Relaxed structures from a DFT study of interstitial Be at the As core of the 90° Shockley partial in BAs (F-43m)

They can include metastable forms and reference structures, such as a clean host or a free molecule. Learned potentials proposed many of the starting structures, and made any amorphous part.

The defect in the dipole's cell (As288B288Be, charge +2), relaxed in r2SCAN:
577
Lattice="16.5858 -16.6472 0.0114 18.557 16.6472 -0.0169 0 0 13.5337" pbc="T T T"
As 17.332 -14.203 0.022
B 19.244 -13.496 0.022
As 13.29 -11.438 0.016
As 19.154 -11.425 0.016
B 15.243 -10.736 0.018
B 21.072 -10.707 0.01
As 9.283 -8.677 0.016
As 15.205 -8.655 0.014
As 21.037 -8.654 0.008
B 17.163 -7.966 0.013
As 17.178 -5.89 0.013
B 7.258 -5.171 0.009
B 13.265 -5.176 0.008
B 19.143 -5.201 0.009
As 24.955 -3.201 0.016
As 7.192 -3.08 0.002
As 13.341 -3.089 0.009
As 19.218 -3.128 0.009
B 3.219 -2.429 0.023
B 15.355 -2.415 0.01
As 15.572 -0.341 0.023
B 0.99 0.356 0.031
B 17.556 0.353 0.005
As 17.79 2.425 0.009
As 30.002 2.383 0.015
As 6.491 2.483 0.005
As 12.063 2.549 0.023
B 25.822 3.015 0.034
B 19.779 3.12 0.006
B 31.944 3.132 0.009
B 13.999 3.174 0.009
As 25.849 5.135 0.016
As 14.077 5.223 0.007
As 19.887 5.195 0.006
B 27.841 5.847 0.004
B 16.019 5.902 0.005
B 21.87 5.877 0.008
As 16.055 7.962 0.004
As 21.906 7.962 0.006
B 12.187 8.631 0.018
B 17.995 8.66 0.002
B 23.875 8.654 0.01
As 12.19 10.669 0.018
As 17.981 10.731 -0.001
As 23.861 10.751 0.002
B 14.107 11.38 0
B 19.917 11.434 0
As 19.842 13.509 -0.001
B 15.952 14.185 -0.009
B 26.889 -2.569 0.082
As 2.992 -0.339 0.064
B 6.743 0.39 0.077
B 11.604 0.566 0.296
As 27.212 -0.577 0.398
B 9.951 0.559 0.991
As 29.499 -0.538 1.546
As 9.326 2.534 1.525
B 10.282 -5.126 1.649
As 10.304 -3.009 1.589
B 7.363 5.956 1.642
As 14.414 -14.209 1.71
B 16.34 -13.498 1.713
As 16.24 -11.427 1.708
As 22.039 -11.403 1.692
B 12.26 -10.781 1.707
B 18.177 -10.731 1.706
As 12.238 -8.67 1.699
As 18.137 -8.66 1.703
As 23.923 -8.662 1.675
B 8.292 -7.964 1.709
B 14.214 -7.968 1.706
B 20.08 -7.964 1.7
B 25.874 -8.038 1.697
As 25.844 -6.015 1.654
As 14.23 -5.875 1.707
As 20.091 -5.9 1.702
As 8.292 -5.839 1.696
B 16.213 -5.194 1.706
B 22.044 -5.215 1.692
As 4.247 -3.104 1.717
As 16.292 -3.114 1.708
As 22.097 -3.149 1.694
B 29.735 -2.564 1.695
B 24.047 -2.476 1.685
B 6.202 -2.367 1.729
B 12.387 -2.356 1.683
B 18.281 -2.425 1.7
As 18.477 -0.352 1.692
As 24.232 -0.394 1.679
B 20.48 0.346 1.667
B 14.693 0.364 1.726
B 33.238 0.352 1.682
As 14.898 2.439 1.702
As 20.74 2.415 1.69
As 3.642 2.453 1.707
B 28.878 2.986 1.703
B 16.86 3.126 1.701
B 22.776 3.079 1.691
B 5.519 3.19 1.687
B 11.177 3.298 1.685
As 28.83 5.123 1.695
As 16.964 5.197 1.697
As 22.857 5.17 1.696
As 11.204 5.3 1.691
B 24.859 5.834 1.716
B 13.141 5.925 1.698
B 18.925 5.892 1.697
As 13.167 7.959 1.699
As 18.967 7.967 1.695
As 24.878 7.955 1.702
B 15.093 8.654 1.698
B 20.925 8.663 1.695
As 15.087 10.709 1.691
As 20.913 10.746 1.694
B 17.004 11.422 1.692
B 22.866 11.456 1.695
As 16.929 13.489 1.684
B 18.838 14.202 1.689
As 18.624 16.293 1.697
B 27.804 -5.318 1.752
As 27.829 -3.25 1.752
As 12.729 -0.286 1.768
B 3.966 0.375 1.768
As 26.739 2.315 1.775
As 6.034 -0.269 1.867
B 26.194 0.281 1.929
As 9.846 -0.242 3.027
B 8.35 3.268 3.248
B 9.406 -2.302 3.29
As 32.29 -0.377 3.342
B 23.299 0.311 3.345
B 30.248 0.319 3.318
As 8.328 5.289 3.313
As 17.336 -14.202 3.404
B 19.246 -13.491 3.406
As 13.285 -11.446 3.397
As 19.153 -11.426 3.398
B 15.241 -10.742 3.398
B 21.075 -10.724 3.392
As 9.281 -8.681 3.398
As 15.204 -8.66 3.396
As 21.034 -8.667 3.391
B 11.252 -7.953 3.386
B 17.163 -7.969 3.395
B 22.973 -7.99 3.377
As 22.954 -5.952 3.388
As 17.179 -5.894 3.394
As 11.258 -5.834 3.369
B 24.905 -5.315 3.39
B 13.254 -5.16 3.398
B 19.141 -5.201 3.392
B 7.311 -5.111 3.397
Be 26.829 -4.705 3.447
As 24.87 -3.26 3.393
As 30.66 -3.198 3.406
As 13.309 -3.065 3.407
As 19.216 -3.13 3.39
As 7.299 -2.975 3.392
B 3.202 -2.433 3.4
B 15.339 -2.407 3.404
B 21.181 -2.441 3.386
As 21.344 -0.366 3.372
As 2.975 -0.341 3.415
As 15.552 -0.335 3.44
B 0.999 0.359 3.391
B 11.789 0.391 3.442
B 17.561 0.354 3.409
As 17.795 2.426 3.392
As 23.711 2.37 3.414
As 29.972 2.391 3.377
As 12.026 2.476 3.372
As 6.469 2.552 3.394
B 13.974 3.137 3.391
B 19.787 3.118 3.385
B 31.933 3.121 3.378
As 25.843 5.13 3.433
As 14.065 5.202 3.389
As 19.893 5.196 3.386
B 27.84 5.838 3.395
B 16.012 5.888 3.388
B 21.877 5.88 3.386
B 10.25 5.952 3.377
As 10.251 7.974 3.387
As 16.052 7.951 3.387
As 21.915 7.972 3.385
B 12.193 8.601 3.401
B 17.992 8.655 3.387
B 23.891 8.673 3.389
As 12.254 10.627 3.419
As 17.979 10.726 3.384
As 23.888 10.785 3.383
B 14.137 11.401 3.394
B 19.913 11.428 3.383
As 19.834 13.503 3.38
B 15.955 14.188 3.376
B 26.827 -2.595 3.502
B 25.811 3.008 3.475
B 6.924 0.557 3.693
As 26.509 -0.582 3.812
B 8.569 0.551 4.401
As 24.214 -0.55 4.936
As 9.188 2.515 4.927
As 10.292 -3.008 5.04
B 33.227 0.351 5.049
B 7.37 5.942 5.031
As 14.399 -14.213 5.09
B 16.332 -13.505 5.095
As 16.235 -11.431 5.092
As 22.036 -11.395 5.092
B 12.284 -10.749 5.088
B 18.173 -10.736 5.091
As 12.253 -8.654 5.079
As 18.132 -8.666 5.088
As 23.926 -8.667 5.069
B 8.29 -7.968 5.09
B 14.223 -7.96 5.086
B 20.074 -7.973 5.084
B 25.872 -8.025 5.087
As 14.238 -5.873 5.084
As 20.081 -5.914 5.083
As 8.291 -5.845 5.085
B 27.811 -5.302 5.128
B 16.219 -5.193 5.085
B 22.03 -5.238 5.083
B 10.276 -5.127 5.066
As 22.066 -3.19 5.082
As 4.226 -3.123 5.084
As 16.302 -3.117 5.087
B 24.007 -2.565 5.099
B 29.691 -2.492 5.083
B 6.161 -2.371 5.082
B 18.289 -2.424 5.084
B 12.338 -2.35 5.12
As 18.488 -0.35 5.092
As 29.491 -0.399 5.056
B 3.847 0.37 5.12
B 14.577 0.37 5.145
B 20.468 0.351 5.072
As 14.884 2.438 5.091
As 20.727 2.421 5.083
As 3.638 2.459 5.088
B 16.856 3.121 5.083
B 22.745 3.101 5.084
B 28.956 3.087 5.095
B 5.523 3.209 5.091
B 11.127 3.168 5.059
As 11.176 5.226 5.065
As 16.963 5.195 5.081
As 22.846 5.184 5.084
As 28.88 5.176 5.083
B 13.12 5.89 5.081
B 18.926 5.888 5.079
B 24.845 5.857 5.1
As 13.155 7.937 5.094
As 18.966 7.963 5.078
As 24.873 7.965 5.086
B 15.088 8.635 5.078
B 20.924 8.656 5.078
As 15.088 10.69 5.083
As 20.908 10.738 5.074
B 17.002 11.42 5.075
B 22.859 11.443 5.074
As 16.933 13.492 5.072
B 18.845 14.203 5.072
As 18.637 16.294 5.06
As 25.838 -6.003 5.158
As 27.827 -3.236 5.2
As 5.799 -0.29 5.173
As 12.497 -0.262 5.242
As 26.986 2.349 5.162
B 27.537 0.301 5.327
As 8.675 -0.271 6.405
B 9.137 -2.332 6.665
As 21.419 -0.376 6.73
B 23.47 0.313 6.709
B 30.419 0.31 6.721
As 23.749 2.379 6.746
B 8.346 3.249 6.66
As 8.32 5.275 6.719
As 17.332 -14.203 6.79
B 19.244 -13.496 6.79
As 13.289 -11.439 6.783
As 19.154 -11.425 6.783
B 15.242 -10.737 6.785
B 21.071 -10.707 6.779
As 9.283 -8.677 6.783
As 15.204 -8.655 6.78
As 21.037 -8.654 6.777
B 11.257 -7.963 6.768
B 17.163 -7.966 6.78
B 22.975 -7.969 6.764
As 11.272 -5.856 6.75
As 17.178 -5.89 6.779
As 22.972 -5.921 6.779
B 7.258 -5.171 6.777
B 13.265 -5.176 6.775
B 19.142 -5.201 6.777
B 24.911 -5.243 6.819
As 24.956 -3.2 6.808
As 30.653 -3.22 6.768
As 7.191 -3.08 6.769
As 13.341 -3.089 6.776
As 19.217 -3.128 6.777
B 3.219 -2.429 6.79
B 15.355 -2.415 6.777
B 21.188 -2.444 6.773
As 32.363 -0.371 6.75
As 2.992 -0.339 6.831
As 15.571 -0.341 6.79
B 0.99 0.356 6.799
B 6.743 0.39 6.844
B 17.555 0.353 6.772
As 17.79 2.425 6.776
As 30.001 2.382 6.784
As 6.491 2.483 6.773
As 12.063 2.549 6.791
B 25.821 3.014 6.801
B 19.779 3.12 6.773
B 31.943 3.131 6.777
B 13.999 3.174 6.776
As 25.849 5.135 6.781
As 14.077 5.223 6.777
As 19.887 5.195 6.773
B 27.841 5.846 6.771
B 10.248 5.935 6.752
B 16.019 5.902 6.772
B 21.87 5.877 6.775
As 10.252 7.963 6.77
As 16.055 7.962 6.774
As 21.906 7.962 6.773
B 12.187 8.63 6.778
B 17.995 8.66 6.769
B 23.875 8.654 6.777
As 12.191 10.668 6.81
As 17.981 10.731 6.769
As 23.86 10.751 6.77
B 14.108 11.379 6.758
B 19.917 11.434 6.767
As 19.842 13.509 6.768
B 15.951 14.185 6.759
B 26.89 -2.569 6.898
B 11.604 0.566 7.063
As 27.216 -0.576 7.184
B 9.951 0.56 7.758
As 29.496 -0.549 8.316
As 9.326 2.535 8.293
As 23.928 -8.656 8.448
B 10.282 -5.126 8.416
As 10.304 -3.008 8.356
B 12.387 -2.355 8.45
B 20.478 0.347 8.437
B 7.362 5.962 8.411
As 14.413 -14.21 8.477
B 16.339 -13.499 8.48
As 16.24 -11.427 8.475
As 22.039 -11.402 8.461
B 12.26 -10.781 8.474
B 18.176 -10.731 8.474
As 12.238 -8.669 8.466
As 18.137 -8.66 8.47
B 8.292 -7.964 8.476
B 14.214 -7.968 8.473
B 20.078 -7.963 8.469
B 25.869 -8.008 8.465
As 25.871 -5.98 8.484
As 14.23 -5.875 8.473
As 20.089 -5.9 8.469
As 8.292 -5.838 8.463
B 27.797 -5.315 8.522
B 16.213 -5.194 8.472
B 22.036 -5.216 8.47
As 4.246 -3.104 8.484
As 16.291 -3.114 8.475
As 22.103 -3.15 8.468
B 29.703 -2.576 8.464
B 24.053 -2.482 8.488
B 6.202 -2.367 8.496
B 18.28 -2.425 8.468
As 18.476 -0.352 8.459
As 24.231 -0.4 8.452
As 12.728 -0.285 8.535
B 3.966 0.374 8.535
B 14.693 0.365 8.493
B 33.236 0.351 8.452
As 26.739 2.319 8.542
As 14.898 2.44 8.47
As 20.74 2.415 8.457
As 3.642 2.453 8.474
B 28.875 2.987 8.471
B 16.86 3.127 8.469
B 22.775 3.079 8.46
B 5.519 3.191 8.455
B 11.177 3.301 8.452
As 28.83 5.124 8.462
As 16.964 5.198 8.465
As 22.857 5.17 8.463
As 11.203 5.303 8.461
B 24.859 5.834 8.483
B 13.139 5.933 8.464
B 18.925 5.892 8.464
As 13.16 7.97 8.474
As 18.966 7.968 8.463
As 24.878 7.955 8.469
B 15.089 8.657 8.463
B 20.924 8.663 8.462
As 15.074 10.71 8.465
As 20.911 10.746 8.461
B 16.994 11.421 8.457
B 22.865 11.456 8.462
As 16.925 13.488 8.454
B 18.834 14.202 8.457
As 18.622 16.292 8.464
As 27.803 -3.289 8.573
As 6.034 -0.269 8.634
B 26.188 0.292 8.705
As 9.846 -0.241 9.794
B 8.349 3.272 10.015
B 22.966 -7.984 10.144
As 11.258 -5.834 10.136
B 9.406 -2.301 10.057
As 21.344 -0.366 10.139
As 32.285 -0.38 10.109
B 23.297 0.312 10.113
B 30.242 0.317 10.085
As 29.97 2.39 10.143
As 12.025 2.478 10.139
B 31.931 3.121 10.144
As 8.329 5.293 10.08
B 10.248 5.964 10.144
As 19.832 13.502 10.146
B 15.943 14.184 10.143
As 17.336 -14.203 10.171
B 19.245 -13.492 10.173
As 13.285 -11.446 10.163
As 19.153 -11.427 10.165
B 15.24 -10.742 10.164
B 21.072 -10.723 10.159
As 9.281 -8.681 10.165
As 15.204 -8.66 10.163
As 21.035 -8.668 10.157
B 11.252 -7.953 10.153
B 17.163 -7.969 10.162
As 17.178 -5.894 10.161
As 22.965 -5.945 10.154
B 24.904 -5.312 10.159
B 13.254 -5.16 10.165
B 19.138 -5.201 10.159
B 7.31 -5.111 10.164
As 24.924 -3.295 10.163
As 30.646 -3.206 10.174
As 13.309 -3.065 10.174
As 19.216 -3.13 10.157
As 7.299 -2.975 10.159
B 3.2 -2.434 10.167
B 15.339 -2.407 10.171
B 21.178 -2.441 10.153
As 2.974 -0.342 10.182
As 15.552 -0.334 10.207
B 0.998 0.358 10.158
B 11.789 0.392 10.209
B 17.561 0.354 10.176
As 17.795 2.426 10.159
As 23.712 2.37 10.181
As 6.469 2.553 10.161
B 25.811 3.011 10.243
B 13.973 3.141 10.158
B 19.786 3.118 10.152
As 25.843 5.131 10.2
As 14.062 5.208 10.156
As 19.892 5.197 10.153
B 27.84 5.84 10.162
B 16.01 5.891 10.155
B 21.877 5.88 10.153
As 10.25 7.987 10.155
As 16.048 7.954 10.154
As 21.914 7.972 10.152
B 12.191 8.637 10.168
B 17.988 8.656 10.154
B 23.891 8.673 10.156
As 12.192 10.667 10.187
As 17.972 10.726 10.151
As 23.888 10.784 10.15
B 14.102 11.387 10.162
B 19.909 11.428 10.15
B 26.82 -2.587 10.271
B 6.924 0.558 10.46
As 26.512 -0.584 10.574
B 8.569 0.552 11.168
As 24.221 -0.556 11.695
As 9.188 2.516 11.693
As 12.254 -8.653 11.846
As 23.932 -8.659 11.83
B 20.073 -7.973 11.849
As 20.08 -5.913 11.85
B 22.023 -5.239 11.84
B 10.276 -5.127 11.833
As 22.072 -3.19 11.842
As 10.292 -3.008 11.807
B 24.011 -2.569 11.832
B 6.16 -2.371 11.849
B 18.288 -2.424 11.85
As 29.484 -0.406 11.821
B 20.468 0.351 11.838
B 33.225 0.35 11.813
As 20.727 2.421 11.85
B 16.856 3.122 11.849
B 22.745 3.101 11.85
B 11.126 3.171 11.826
As 11.175 5.23 11.829
As 16.962 5.196 11.847
As 28.881 5.178 11.85
B 7.37 5.949 11.797
B 13.118 5.898 11.849
B 18.925 5.888 11.845
As 18.965 7.963 11.844
B 15.084 8.638 11.846
B 20.923 8.656 11.844
As 15.075 10.692 11.843
As 20.907 10.738 11.84
B 16.993 11.419 11.843
B 22.858 11.442 11.841
As 16.929 13.491 11.835
B 18.842 14.202 11.838
As 18.635 16.293 11.826
As 14.398 -14.213 11.855
B 16.331 -13.505 11.861
As 16.235 -11.432 11.858
As 22.037 -11.393 11.857
B 12.284 -10.748 11.855
B 18.172 -10.736 11.857
As 18.132 -8.666 11.855
B 8.29 -7.967 11.857
B 14.223 -7.96 11.853
B 25.868 -7.991 11.853
As 25.87 -5.961 11.855
As 14.238 -5.873 11.851
As 8.291 -5.845 11.852
B 27.801 -5.3 11.888
B 16.219 -5.193 11.853
As 27.801 -3.27 11.916
As 4.226 -3.123 11.851
As 16.302 -3.117 11.854
B 29.663 -2.499 11.851
B 12.338 -2.35 11.887
As 5.799 -0.289 11.939
As 18.489 -0.35 11.859
B 3.847 0.37 11.886
B 14.577 0.371 11.912
As 14.883 2.439 11.857
As 26.988 2.354 11.93
As 3.638 2.459 11.855
B 28.956 3.091 11.862
B 5.523 3.21 11.858
As 22.847 5.184 11.85
B 24.845 5.857 11.867
As 13.148 7.948 11.853
As 24.873 7.965 11.853
As 12.497 -0.262 12.008
B 27.532 0.313 12.083
As 8.676 -0.271 13.172
B 9.137 -2.332 13.431
B 8.346 3.25 13.427
B 11.258 -7.963 13.535
B 22.975 -7.968 13.524
As 11.272 -5.856 13.518
As 22.974 -5.921 13.532
B 24.913 -5.244 13.527
As 30.654 -3.219 13.521
B 21.188 -2.444 13.53
As 21.422 -0.374 13.495
As 32.363 -0.371 13.515
B 23.475 0.313 13.464
B 30.419 0.312 13.48
As 23.75 2.379 13.511
As 8.32 5.275 13.482
B 10.248 5.935 13.518
As 10.251 7.965 13.519
